Simulation summary

compound	space group	functional	remark	mixing enthalpy with respect to P42/mnm MgC$_2$ and P42/mnm CaC$_2$ [meV/atom]
calcium magnesium carbide (CaMg$_3$C$_8$)	Immm	HSE06	doubtful: it includes the strain energy of another functional's geometry	33.54